Calculated properties

r²SCAN run on As2 In3 P1 (P63mc), neutral P vacancy, simulation box of 36 atoms (remark: doubtful) finished: net spin moment of the cell = 0.334 μB, largest spin moment on one atom = 0.036 μB
GGA-PBEsol run on Ta4AlSi (I422) finished: formation energy = -0.38 eV per atom
r²SCAN run on stannite Ag2CdGeSe4 (I-42m), Hg substituting for Ag, 1 in 8 finished: lattice constant a = 5.944 Å, lattice constant c = 12.16 Å, mean distance from the doped site to its 4 nearest neighbours = 2.691 Å, change in volume per atom = 1.544 %
optB88-vdW run on In2 Pd1 Zr1(001) surface (Cmcm), 13.9 Å slab finished: density of states within about 0.2 eV of the Fermi level = 0.625 states/eV per atom
r²SCAN run on Al6 As2 P3 Sb1 (Pm) finished: lattice constant a = 5.649 Å, lattice constant b = 3.998 Å, lattice constant c = 12.00 Å
PET-OMat-S (machine-learned potential) run on ordered Mg0.375Cd0.125Hg0.5Se (C2) (remark: doubtful: it relaxed to a cell whose proportions differ from the given one's by over 8%) finished: bulk modulus = 13 GPa
HSE run on Au1 I7 Pb2 (P-1) finished: calculated smallest direct gap = 1.807 eV
HSE run on Zr3NiCu2Al3 (P31m), neutral Cu interstitial, 27-atom cell, from the pure elements (remark: doubtful: it includes the strain energy of another functional's geometry) finished: formation energy = 2.70 eV
optB88-vdW run on MgLaSn (P63/mmc) finished: density of states within about 0.4 eV of the Fermi level = 0.343 states/eV per atom
GGA-PBEsol run on C2 Pt1 V5 (Immm) finished: volume = 11.2 Å³ per atom
OFR2 run on In1 P1 Y2 (R-3m) (remark: doubtful: it includes the strain energy of another functional's geometry) finished: formation energy = -1.11 eV per atom
PET-MAD-S 1.6 (machine-learned potential) run on La1 N1 P1 Rh1 (P4/nmm) finished: bulk modulus = 146 GPa
PET-OMAD-S (machine-learned potential) run on Au1 Pd2 Rh1 Sc4 (R-3m) finished: volume = 17.5 Å³ per atom
HSE run on KScTi2O6 (C2/c), (001) surface, 8.8 Å film finished: calculated smallest direct gap = 5.043 eV
rMS-RPBEl run on SnSb2Te4 (R-3m), Tl substituting for Sn, 1 in 4 (remark: doubtful: it includes the strain energy of another functional's geometry) finished: substitution energy = 0.18 eV
HSE run on ordered PbSe0.5Te0.5(100) surface (Pmn21), 11.4 Å slab finished: surface energy = 0.31 J/m²